Calculated properties

We ran AMSET without the carriers' screening of phonons (r²SCAN's bands fitted to HSE06's, with spin-orbit coupling) on rhombohedral Bi₂PbTe₄ in R-3m (temperature: 600, bands: hse06, carriers: holes, doping: 19) and found that its POP share of the total hole scattering rate at 600 K (pure crystal) is 82 %, its inverse hole lifetime due to polar phonons in the impurity-free crystal at 600 K is 121.8 per ps and its S (AMSET, p = 10¹⁹ cm⁻³, T = 600 K) is 284 uV/K. We ran AMSET without the carriers' screening of phonons (r²SCAN's bands fitted to HSE06's, with spin-orbit coupling) on monoclinic CdCu₂GeSe₂S₂ in C2 and found that its POP share of the total hole scattering rate at 600 K (pure crystal) is 95 %, its p-type power factor anisotropy at 600 K (AMSET, best-axis peak over worst-axis value at the same doping) is 1.3, its p-type PF_max (AMSET, best axis, 600 K) is 30.6 μW/(cm K²), its p-type conductivity at p = 10¹⁹ cm⁻³ and 600 K (AMSET) is 37 S/cm and its μh (p = 10¹⁹ cm⁻³, 600 K, AMSET) is 23 cm²/Vs.